the reaction Ti(N(CH3)2)* + H* → Ti* + HN(CH3)2* on Al-terminated γ-TiAl(110) was studied in optB88-vdW//rev-vdW-DF2 (remark: this method puts whole depositions too far uphill), where its reaction energy E_rxn, non-interacting separate adsorbates equals 0.98 eV. the 180° domain wall on (110) in polar orthorhombic (Pca21) ZrO2 (a twin that exchanges a and b, by the operation (b,-a,-c)) was studied in r2SCAN+rVV10 (remark: not checked against measurements; the cell's two walls differ), where its E_DW equals 511.5 mJ/m², its domain-wall migration barrier for a one-step shift of the whole wall, with O staying in its cation tetrahedron equals 43.4 mJ/m² and its field needed for barrier-free propagation of the wall as a whole at T = 0 K (oxygen stays in the same cation tetrahedron) equals 4.6 MV/cm. Within r2SCAN+rVV10//rev-vdW-DF2, the reaction Ru(C6H6)(chd)* → Ru(cyclo[CCHCHCHCHCH])(chd)* + H* on Ru(0001) precovered with 3.8 CO per nm² (1.59 nm² cell, chd: 1,3-cyclohexadiene) (remark: the same calculation in rev-vdW-DF2 missed its lab check on clean surfaces' barriers; any barrier to entering the layer is left out) is found to have an apparent activation energy relative to the gas-phase reactant of -1.40 eV. gallium nitride (space group P63mc) (wurtzite structure, under a constant hydrostatic pressure of 4 GPa, in tension along [0001], other stresses relaxed, stress and strain counted from the hydrostatic state) was studied in r²SCAN (remark: on a coarse k-mesh that may miss the band edges), where its energy gap E_g at the strain of maximum r2SCAN stress equals 0.83 eV. The recoil ejection of H from the surface of (0001) face of β-Si3N4 with 6.0 × 10¹⁴ NH2/cm² and 6.0 × 10¹⁴ NH/cm² (kick along the outward normal to the H atom, which has 1 H-N bond to the surface and is outermost, 1.50 nm² cell at 0 K) was studied in r²SCAN (remark: not checked against measurements), where its energy required to fully detach neutral H without re-optimisation of any atomic positions equals 4.90 eV. (cyclopentadienyl)tris(dimethylamido)hafnium adsorbed on a full inhibitor layer of 2,2,6,6-tetramethyl-3,5-heptanedione (enol) (bound by Hthd + OH* → C11H19O2* + H2O; 1.4 per nm²) on a-SiO2 (4.1 OH/nm²) (1.45 nm² cell) was studied in rev-vdW-DF2//r2SCAN+rVV10 (remark: not checked against measurements; one patch of a glass that a learned potential made; the reference layer relaxed to a lower form; the slab has a lower form), where its E_ads of the molecule (negative = bound) equals -0.79 eV. Within LAK on r2SCAN geometries, a Zn atom (bonded to 5 O; to 4 O without the defect; 3.74 Å from the defect) at an O vacancy (charge +2; the missing O was bonded to 1 In and 2 Ga; nearest metals Ga at 1.9 Å, Ga at 2.2 Å, In at 2.3 Å, Zn at 2.8 Å and Zn at 2.9 Å) in amorphous form of InGaZnO4 (remark: such values missed their lab check; a learned potential made the glass) is found to have a ⁶⁷Zn quadrupolar coupling constant C_Q of 8.1 MHz. Ti-doped m-HfO2 (P21/c), 9.38 cat% Ti (stress-free, one quasi-random Hf29Ti3O64 cell) was studied in LDA (remark: not checked against measurements), where its average high-frequency dielectric constant ε_∞ equals 5.20. Within ωB97M-V without VV10//ωB97X-D3(BJ), gaseous Al(CF3) (name: (trifluoromethyl)aluminium) is found to have a permanent electric dipole moment of 2.85 D. Within a collision-limit estimate on r2SCAN-D4//PBE0-D3(BJ), the gas-phase reaction [Cu(Me-amd)]2 → 2 Cu(Me-amd) (Me-amd: N,N'-dimethylacetamidinato) (remark: not checked against measurements) is found to have an upper bound on log10(k∞/s⁻¹) at 200 °C of -29.4, an upper bound on log10(k∞/s⁻¹) at 300 °C of -20.5 and an upper bound on log10(k∞/s⁻¹) at 400 °C of -14.3. Within r²SCAN, an O atom (bonded to 2 In and 1 Zn; to 2 In and 2 Zn without the defect; 2.81 Å from the defect) at an O vacancy (charge +2; the missing O was bonded to 1 In, 1 Ga and 2 Zn; nearest metals Zn at 2.4 Å, In at 2.4 Å, Zn at 2.6 Å, Ga at 2.8 Å and Ga at 3.6 Å) in amorphous oxide with a metal composition of In:Ga:Zn = 1:1:2 (remark: not checked against measurements; a learned potential made the glass; includes a lasting rearrangement of the glass; without the cell's charged background, about 0.2 eV higher per unit of positive charge; with the core hole its sign may differ) is found to have a ΔE_B(O 1s, initial state) with respect to the pristine-film O average of -0.37 eV and an O 1s binding energy shift without final-state effects, relative to the same atom in the absence of the defect of -0.19 eV. the aqueous cleavage of the Sn-O bond of Sn(CH3)(OH)2-OSn(OH)2CH3 (a cluster model of a tin-oxo resist) by water (helped by NH3) (3 further explicit waters, etchant at 1 mol/L, hydrolysis) was studied in ωB97M-V/SMD//B3LYP-D4 (remark: this method missed its lab check; the change with temperature is unreliable; rough, as its top isn't a saddle; the metal has fewer neighbors than in many solids, so may react far more easily than its film; the metal may hold too few waters; ωB97M-V's barriers on metals are below measured ones; forms with a further bridge, which can be much lower, were left out), where its Gibbs energy of activation at 80 °C taken as the largest increase from the reactants or any preceding minimum equals 25.7 kJ mol⁻¹ and its decadic logarithm of the Eyring–Polanyi rate per bond in s⁻¹ at 80 °C with etchant at 1 mol dm⁻³ equals 9.1.